Calculations on La₂Pd [C2/m, #12] (species: H2 N2 O2) with DFT (r2SCAN) yield an energy given off on taking up H2 of 2.14 eV per molecule, a mass that the first step takes up as H2 of 0.52 %, an energy given off on taking up N2 of 6.05 eV per molecule, a mass that the first step takes up as N2 of 1.8 %, an energy given off on taking up O2 of 12.18 eV per molecule and a mass that the first step takes up as O2 of 6.2 %.
Calculations on Y₆Ni₂₃ [Fm3̄m, #225] (species: H2) with DFT (r2SCAN) yield an energy given off on taking up H2 of 1.45 eV per molecule and a mass that the first step takes up as H2 of 0.15 %.